DFT results

Q: What does r²SCAN give for a neutral Ga vacancy (site 1 of 2) in HgGa2S2Se2 [P1] (35-atom cell)?
A: The total magnetic moment per cell is 1 μB and the largest single-site spin moment (m_max) is 0.377 μB.